Calculations on the (110) surface of orthorhombic LaSO (Cmce, no. 64) (8.0-Å-thick slab) with revTPSS yield an E_vac − E_CBM of 1.45 eV.
With DFT (PBE), we obtain for monoclinic Hf₂TiMoSi₈ (P2, no. 3) an electronic density of states near the Fermi level (within about 0.4 eV) of 0.330 states/eV per atom.
Calculations on a neutral Si interstitial in α-cristobalite SiO2 (P43212) (24-atom cell, Si-rich) with DFT-LDA yield a ΔEf of 4.38 eV.
Measurements on AlN (P63mc) find an ionisation energy of 9.5 eV (air-exposed epitaxial film, unchanged after sputter and anneal, synchrotron ARUPS). With DFT (PBEsol), we obtain for the (10-10) surface of wurtzite AlN (P63mc) (16.2 Å film) an ionization energy of 5.72 eV.